{"formula": "Ge3SnSi2N8", "sg": "Pm, #6", "xc": "PW91", "remark": "doubtful: it includes the strain energy of another functional's geometry", "E_mix (ref. Ge3Si3N8 and Ge3Sn3N8, both P-6) [meV/atom]": 63.77}